DFT results

Formula & Symmetry & Functional & Result \\
\hline
Cs2MgHgBr6 & Fm-3m & HSE06 & calculated direct band gap 1.79 eV \\
HgGe2O5 & Pbam & HSE06 & calculated direct band gap 2.49 eV; ρ 8.01 g/cc; energy above the convex hull of competing phases 74 meV/atom \\